First-principles data

* Si vacancy with added 2 H near the interface of nitrided SiO2 on 4H-SiC(11-20), distance 2.2 Å from interface 1 into 4H-SiC: HISS (remark: one site in one model; a broken-symmetry spin state; the same calculation in HSE06 missed its lab check) transition level above valence band of 4H-SiC (0/-1) 1.90 eV
* Si dangling bond (backed by three C) with added SH near the interface of Al2O3 on 4H-SiC(0001), distance from interface 1 0.9 Å, within 4H-SiC, (0001) Si-face in contact with Al2O3: TASK (remark: one site in one model; a lower structure may be missing; the passivant also bonds to other atoms; the passivant doesn't stay bonded at the defect; the defect moves or rebonds away from this site; a nearby site is lower; a lower state of another sort isn't counted; its depth differs with its charge; the same calculation in HSE06 missed its lab check) transition level above valence band of 4H-SiC (+2/0) 0.09 eV